First-principles data

In experiments on bulk ZrNi2Sn (Heusler, Fm-3m), the band gap is 0 eV (a metal, no gap).
Task: estimate the PBEsol+DMFT result for the (10-10) surface plane of ZrNi2Sn [#194] (film 3.7 angstroms in thickness).
Answer: calculated band gap 0.00 eV

Task: estimate the HSE12 result for the (0 1 0) surface plane of InGa4As4Sb [#44] (film 8.3 angstroms in thickness).
Answer: calculated band gap 1.57 eV

Task: estimate the HISS result for Sc4Zr5 [#139].
Answer: calculated band gap 0.00 eV

Q: What does HSE06 give for the (110) surface of Y5PdIn4 [P4/mmm] (9.9 Å film)?
A: The calculated band gap is 0.00 eV.